Task: estimate the DFT (PBEsol) result for In<sub>2</sub>Ga<sub>3</sub>N<sub>5</sub> (space group Imm2, orthorhombic).
Answer: hole mass (harmonic mean over directions) 0.909 m_e, shear modulus (Hill average) 79.02 GPa, Young's modulus (Hill average) 203.8 GPa, Poisson's ratio (Hill average) 0.290 and Vickers hardness (empirical estimate) 11.93 GPa

Q: What does HLE16 give for Hg<sub>2</sub>Te<sub>2</sub>SeS<sub>3</sub> (space group Cm, monoclinic)?
A: The hole mass (harmonic mean over directions) is 0.840 m_e.